Computed values

SevenNet-0 (machine-learned potential) predicts that Ba3SrV2O8 [Amm2] has an average volume per atom of 15.4 Å³/atom.

hybrid DFT (HSE06) predicts that B-Ta2O5 (biaxially strained by -2% in the (100) plane) has a longest center-to-vertex distance in the O coordination polyhedron of 2.140 Å and a (100) out-of-plane strain of 1.020 %.

DFT (r2SCAN) gives monoclinic ordered CdGeSb1.5P0.5 [C2] a ⟨dNN⟩ (Cd site, 4-fold coordination) of 2.758 Å.

DFT (r2SCAN) predicts that monoclinic ordered AgTaSe2.5S0.5 [Cm] (-2% [010] uniaxial strain) has a longest center-to-vertex distance in the S coordination polyhedron of 2.701 Å and a mean ε_trans of 0.430 %.

PET-OMat-S (machine-learned potential) predicts that ScAgCuAl [F-43m] has an average volume per atom of 16.5 Å³/atom.

HSE03 predicts that trigonal Ag7Cu2 [P-31m] has a theoretical bandgap of 0.00 eV.

GW (G₀W₀@r²SCAN) predicts that Sn4TeS7 [P3m1] has a theoretical bandgap of 1.66 eV.

DFT (LDA) predicts that cubic GaTl3Ni4Mn4Nb4 [P-43m] (remark: not the ground state) has a D(E) averaged from about 0.4 eV below to about 0.4 eV above EF of 1.046 states/eV per atom and a largest on-site spin moment of 0.000 μB.

DFT (PBEsol) gives Bi-IV [Cmce] (+3% [001] uniaxial strain) a longest center-to-vertex distance in the Bi coordination polyhedron of 3.662 Å and a mean ε_trans of -1.080 %.

DFT (PBEsol) predicts that La2Ti2O7 [P21] (remark: without LO-TO splitting) has a top zone-centre optical mode of 781 cm-1.

BLYP gives tetragonal SnPb3Se2Te2 [P4/mmm] an enthalpy of formation of -0.51 eV atom⁻¹.

hybrid DFT (HSE06) gives monoclinic Ag2Au6Mn [C2/m] (biaxially strained by +1.2% in the (100) plane) a theoretical bandgap of 0.00 eV.

DFT (LDA) gives RuAg [Pm-3m] an average volume per atom of 14.5 Å³/atom.

DFT (PBEsol) predicts that orthorhombic Ga4Ti3 [Immm] (+1% [100] uniaxial strain) has an average volume per atom of 15.5 Å³/atom.

PET-OMat-S (machine-learned potential) predicts that monoclinic Mn2CaTl2Te4 [C2/m] has an average volume per atom of 33.5 Å³/atom.

DFT (r2SCAN) predicts that monoclinic AgScTeSe [P2/m] has an average volume per atom of 24.5 Å³/atom.

DFT (r2SCAN) predicts that Cd5OTe4 [I-4m2] (at 0.5 GPa) has a conduction-band effective mass of 0.08 m_0.

DFT (r2SCAN) gives tetragonal ordered Hf0.5Ti0.5Zr2Si2 [P4/m] a density of 6.457 g/cm^3, a mean nearest-neighbor separation of 2.621 Å, an a-axis lattice constant of 6.965 Å and a ⟨dNN⟩ (Si site, 9-fold coordination) of 2.740 Å.

DFT (r2SCAN) gives tetragonal FeRuBa2O6 [P4/mmm] (P4/mmm chemical order, 67% hetero-pairs) a D(E) averaged from about 0.4 eV below to about 0.4 eV above EF of 0.173 states/eV per atom, a spin polarisation of the electronic states near the Fermi level of 4.67 %, a largest on-site spin moment of 3.929 μB and a total-energy difference E − E(ordered Fm-3m) of 24.84 meV atom⁻¹.

hybrid DFT (HSE06) gives trigonal Sn2TiY3N2 [P3m1] a D(E) averaged from about 0.2 eV below to about 0.2 eV above EF of 0.360 states/eV per atom.

DFT (PBEsol) gives orthorhombic AuYOS [Cmme] (biaxially strained by +2% in the (001) plane) an average volume per atom of 17.4 Å³/atom.

SevenNet-0 (machine-learned potential) predicts that hexagonal TaZr3Sb2As2 [P-6m2] has an elastic constant C44 of 55.61 GPa, a ν_VRH of 0.399, an isotropic aggregate VP of 3.974 km s⁻¹, a speed of sound (shear waves, polycrystal) of 1.631 km s⁻¹ and a Debye temperature from elastic constants of 196.8 K.

DFT (PBEsol) predicts that Li3NpSe4 [Fmmm] (remark: doubtful) has a largest on-site spin moment of 2.418 μB.

DFT (PBEsol) gives hexagonal LiS [P6_3/mmc] (biaxially strained by +3% in the (0001) plane) a conduction-band effective mass of 0.64 m_0.

DFT (r2SCAN) gives SnMoS4 [Pmma] (remark: doubtful: the cell's symmetry or starting geometry may have kept it from a lower structure) a D(E) averaged from about 0.4 eV below to about 0.4 eV above EF of 0.308 states/eV per atom.

DFT (PBEsol) gives monoclinic ZnBeCu4Ge2Se6Te2 [Pm] ((001) plane strained biaxially by +1.6%, remaining dimensions unchanged) a theoretical bandgap of 0.00 eV.

SCAN predicts that trigonal ordered SnS1.5Te0.5 [P3m1] has a D(E) averaged from about 0.2 eV below to about 0.2 eV above EF of 0.204 states/eV per atom.

RS-DDH predicts that cubic BaRbP [F-43m] (lattice parameters set to KBaP values) has an energy at which optical absorption first reaches 10 per micrometre of 2.679 eV, a R at 589 nm of 22.96 %, an index of refraction n for 589 nm light of 2.839, a 589 nm extinction coefficient of 0.054, an index of refraction n for 193 nm light of 1.321 and a 193 nm extinction coefficient of 1.605.

r²SCAN+SOC gives orthorhombic W3Ta2Nb3 [Immm] a theoretical bandgap of 0.00 eV.

r²SCAN+D3(BJ) gives trigonal ordered TaSnS3.5Se0.5 [P3m1] (under an applied pressure of 1 GPa) a relative volume change of -2.749 %.

MACE-MPA-0 (machine-learned potential) gives hexagonal Zr6TiLu [P-6m2] an average volume per atom of 23.0 Å³/atom.

HSEsol predicts that beta-Ga2Se3 (+1% [001] uniaxial strain) has a theoretical direct gap Eg,dir of 1.992 eV. Experimentally, unstrained Ga2Se3 (β, Cc) has a band gap of 1.98 eV (300 K, electrical).